C5H16Cl2MgO9P2 in P-1, (001) slab, outermost layer H, subsurface a half-occupied layer of H and H by r²SCAN+rVV10 => specific surface energy 0.08 J/m^2